Simulation summary

Crystal, Space group, Case, Method, Remark, Result, experimental value
orthorhombic KO2Cl, "Cmcm, orthorhombic", -, hybrid DFT (HSE06), -, E_f -0.7 eV/atom, -
orthorhombic MnFeCo3Ni3, "Cccm, orthorhombic", ε_biax = +2% in the (001) plane, DFT (PBEsol), -, volume per atom 11 Å3/atom, -
monoclinic Ba3Cu6SiGe2, "C2/m, monoclinic", ε_biax = +0.75% in the (001) plane, DFT (r2SCAN), -, a 7.364 Å; cell length b 12.75 Å; lattice parameter c 6.143 Å; mass density 6.071 g/cm^3; mean NN distance 2.628 Å; shortest Ba nearest-neighbour distance 3.153 Å, -
LuNbSe4, C2/c, +0.5% biaxial strain in the (001) plane, PET-OMat-S (machine-learned potential), -, volume per atom 25 Å3/atom, -
Al2SSe2, I41md, at 1 GPa, AM05, -, calculated electronic band gap 2.7 eV, -
hexagonal SrCd3Al2, "P6/mmm, hexagonal", -, hybrid DFT (HSE06), -, wavenumber of the lowest-lying optical phonon at the Brillouin zone centre (negative if imaginary) 42.52 1/cm, -
rhombohedral Pb3ZnS2Se2, "R3m, rhombohedral", -, DFT (r2SCAN), -, volume per atom 26 Å3/atom, -
orthorhombic TaCo6Ge5, "Cmmm, orthorhombic", -, DFT (PBEsol), -, net magnetization 0.2 μ_B/atom, -
trigonal SbS, "P-3m1, trigonal", using the BiS cell parameters, MS2, -, N(E) within ~0.4 eV of EF 0.124 states/eV per atom, -
orthorhombic Fe3GaN, "Cmcm, orthorhombic", ε_biax = +1% in the (001) plane, DFT (PBEsol), -, "N(E) within ~0.2 eV of EF 0.845 states/eV per atom; spin polarization near the Fermi level -54.98 %; largest on-site spin moment 1.809 Bohr magnetons; energy relative to the unstrained structure 2.018 meV atom⁻¹; average in-plane normal stress (+ tensile, − compressive) 2.990 GPa", -
orthorhombic Ta3B4, "Immm, orthorhombic", under uniaxial strain of +1.5% in the [001] direction, DFT (PBEsol), -, N(E) within ~0.2 eV of EF 0.259 states/eV per atom; energy relative to the unstrained structure 3.530 meV atom⁻¹; uniaxial stress σ (positive in tension) 7.296 GPa, -
cubic FeIr3, "Pm-3m, cubic", ε_biax = +0.75% in the (111) plane, DFT (PBEsol), -, mass density 19.40 g/cm^3; mean NN distance 2.665 Å; shortest Fe nearest-neighbour distance 2.665 Å; longest Fe–X distance (X = first-shell neighbor) 2.685 Å; relative change in the (111) interplanar spacing -0.340 %, "unstrained FeIr3 (chengdeite, Pm-3m): density 19.3 g/cm³ (X-ray density)"
rhombohedral CoNi3Ag4, "R3m, rhombohedral", -, DFT (r2SCAN), -, E_f 0.3 eV/atom, -
orthorhombic Sr2Mn4Si3Ge, "Amm2, orthorhombic", at 2 GPa, hybrid DFT (HSE06), -, calculated electronic band gap 0.0 eV, -
rhombohedral Sc2VAlO6, "R3, rhombohedral", -, mBEEF, -, net magnetization 0.2 μ_B/atom, -
Ga2Al2BAs5, R3m, -, GFN1-xTB (tight binding), -, volume per atom 21 Å3/atom, -
trigonal CdGeTeO6, "P-31m, trigonal", -, DFT (r2SCAN), -, E_f -1.3 eV/atom, -
monoclinic V9Nb2, "C2/m, monoclinic", at 9 GPa, vdW-DF3-opt2, -, N(E) within ~0.4 eV of EF 1.533 states/eV per atom, -
SiSe2, I4/mcm, -, HSE06+D3, -, calculated direct band gap 2.907 eV; hole conductivity effective mass (directional harmonic mean) 1.733 m0, -
B4As3P, P-43m, -, DFT (r2SCAN), -, Hill shear modulus 145.1 GPa; Young's modulus E in the Hill approximation 328.7 GPa; elastic stiffness coefficient c11 306.9 GPa; elastic stiffness coefficient c12 70.23 GPa; elastic stiffness coefficient c44 166.3 GPa, -
tetragonal LaMnIn5, "P4/mmm, tetragonal", ε_biax = +0.5% in the (100) plane, DFT (r2SCAN), doubtful, "average in-plane normal stress (+ tensile, − compressive) 0.585 GPa", -
hexagonal Ga2TeSe, "P-6m2, hexagonal", -, r2SCAN+D3(BJ), -, average electron effective mass 0.17 m0, -
tetragonal La2PdCdSb2O2, "P-4m2, tetragonal", -, MACE-MPA-0 (machine-learned potential), without LO-TO splitting, top zone-centre optical mode 365 1/cm, -
triclinic C2H6N10O2, "P-1, triclinic", at 4 GPa, r2SCAN+D3(BJ), -, calculated direct band gap 3.396 eV, -